DFT results

Crystal, Symmetry, Functional, Remark, Energy of mixing from BeZn3Te4 and BeZn3S4 in the P-43m structure [meV/atom]
BeZn3Te2S2, Cmm2, WC, doubtful: it includes the strain energy of another functional's geometry, 69.51